product complex (PC) of MoOF4(g) + SiCl(OSiH3)3(g) → MoOClF3(g) + SiF(OSiH3)3(g), singlet; second reactant: a molecular model of a chloride; surface modeled: silica / PBE0-D3(BJ)//ωB97X-D3(BJ) (remark: not checked against measurements) / ΔH(298 K) relative to separated reactants: -74.8 kJ/mol
β-trisilicon tetranitride (space group P63/m), substitutional Ta impurity at the Si site, lowest-energy structure taken separately for each charge / HSE06 (remark: the supercell may bias an open shell's anisotropy; not checked against measurements) / slope of the defect formation energy versus biaxial strain in the (001) plane (tensile positive) for charge state 0: -183 meV/% / rate of change of the formation energy with uniaxial-stress tensile strain along [100], q = 0, lowest value over orientations: -115 meV/% / rate of change of the formation energy with uniaxial-stress tensile strain along [100], q = 0, highest value over orientations: 5 meV/%
Si0.5Ge0.5(100)-(2×1), with one Cl on each dimer atom, etch step (*Si)2GeCl2 → the surface without it + GeCl2(g) (GeCl2 leaving; once the site has reacted with 1 Cl2), at a site where one Ge atom starts bonded to Cl at 2.14, Cl at 2.24, Si at 2.37, Si at 2.46 Å, 1.22 nm² cell / RPBE//r2SCAN+rVV10 (remark: r2SCAN+rVV10 missed its lab check on desorption; includes the strain of a crowded layer; one random arrangement of the alloy) / ΔE_rxn including desorption of the products: -0.92 eV / desorption energy of the volatile product: -0.31 eV
cubic gallium monoarsenide (GaAs) (space group F-43m), [111] tensile deformation with full transverse and shear relaxation / PBEsol / true stress σ at a tensile strain of 15%: 12.8 GPa / true stress σ at a tensile strain of 16%: 12.9 GPa / true stress σ at a tensile strain of 17.5%: 12.7 GPa / true stress σ at a tensile strain of 20%: 11.7 GPa
methylated amorphous SiO2 with 2.8 × 10¹⁴ Si-CH3/cm² and 1.4 × 10¹⁴ OH/cm² (SiOCH model), methanesulfonic acid adsorbed, in-plane cell area 1.45 nm² / rev-vdW-DF2//r2SCAN+rVV10 (remark: not checked against measurements; one patch of a glass that a learned potential made; the slab may have a lower form) / energy change on adsorption of the intact molecule (negative if bound): -0.91 eV
the reaction CHCHC* → CHCC* + H* on N-terminated ε-TaN(10-11) / r2SCAN+rVV10//rev-vdW-DF2 (remark: the same calculation in rev-vdW-DF2 missed its lab check; a much lower path may exist) / Ea from the adsorbed reactant: 1.85 eV
Br-transfer step from adsorbed WO2Br2 to the W(110) surface, WO2Br2* → WO2Br* + Br* / RPBE//rev-vdW-DF2 (remark: this method puts whole depositions too far uphill; a bond is so stretched that an adsorbate may be little more than its pieces) / energy change of the surface reaction, each species adsorbed on its own: -0.35 eV
Ba:HfO2 in the non-polar Pbcn phase, with Ba on 6.25% of cation sites and compensating V_O on 3.12% of O sites, σ = 0, single SQS configuration, Hf30Ba2O62 / r2SCAN+rVV10 (remark: not checked against measurements) / relative energy with respect to the ferroelectric Pca2_1 phase: 65.8 meV per formula unit
gaseous GeClBr2, name: dibromochlorogermyl radical / ωB97M-V without VV10//ωB97X-D3(BJ) / permanent dipole moment: 1.08 D
tetragonal MoSi2(110)/TiN(111) CSL heterointerface (N-terminated TiN) with interstitial B, interfacial solute density of one atom per 0.71 nm², 4:9 surface cells in coincidence at 0.1°, TiN side strained by 0.9% and 0.6% / r2SCAN (remark: not checked against measurements; an idealized interface, with no sites tried inside the TiN) / energy of the solute at its most stable segregation site minus that at an interstitial site in bulk MoSi2: -2.98 eV
amorphous HfO2 with 6.7 OH per nm², reaction PH3 → PH2* + H*, 1.19 nm² cell / ωB97M-V//r2SCAN+rVV10 (remark: r2SCAN+rVV10 missed its lab check on barriers; a lower path may exist; one patch of a glass that a learned potential made; other bonds change too) / Ea from the adsorbed state: 2.20 eV / ETS relative to the separated reactants: 1.59 eV
amorphous In-Ga oxide (In:Ga = 2:1), O atom (bonded to 4 In; 3.10 Å from the defect) at interstitial H (charge -1; as H on metal; nearest metals In at 1.9 Å, In at 1.9 Å, In at 2.8 Å, In at 3.0 Å and In at 3.3 Å) / HSE06 on r2SCAN geometries (remark: such values missed their lab check; a learned potential made the glass; usually not the lowest form at this charge; includes a lasting rearrangement of the glass) / C_Q(¹⁷O): -2.60 MHz